First-principles data

WRuCoIr intermetallic [Pmmm] | HSE06 hybrid DFT (remark: without LO-TO splitting) | maximum zone-center phonon frequency (no LO-TO splitting): 244 cm-1
BeCd₄Te₅ (beryllium cadmium telluride) [I-4], at 2 GPa | r2SCAN meta-GGA (remark: without LO-TO splitting) | maximum zone-center phonon frequency (no LO-TO splitting): 433 cm-1
Ga₃In₂Bi₅ intermetallic [I-4m2], +1.6% biaxial strain in the (100) plane | r2SCAN meta-GGA (remark: without LO-TO splitting) | maximum zone-center phonon frequency (no LO-TO splitting): 181 cm-1
CoSn₂ intermetallic [I4/mcm], +2.4% uniaxial strain along [100] | HSE06 hybrid DFT (remark: without LO-TO splitting) | maximum zone-center phonon frequency (no LO-TO splitting): 233 cm-1
La₂Cd₄Zn₂GaSn [C222], on the lattice of La2Au4Zn2GaSn | DFT (PBEsol) (remark: without LO-TO splitting) | maximum zone-center phonon frequency (no LO-TO splitting): 230 cm-1
Cs₂Na₂HgSb₂ (cesium sodium mercury antimonide) [R-3m], on the lattice of Cs2Na2HgAs2 | r2SCAN meta-GGA (remark: without LO-TO splitting) | maximum zone-center phonon frequency (no LO-TO splitting): 222 cm-1
TlGa₃Al₂P₆ (thallium gallium aluminum phosphide) [P3m1] | r2SCAN meta-GGA (remark: without LO-TO splitting) | maximum zone-center phonon frequency (no LO-TO splitting): 459 cm-1
AlGa₃P₃As [R3m] | DFT (PBEsol) (remark: without LO-TO splitting) | maximum zone-center phonon frequency (no LO-TO splitting): 439 cm-1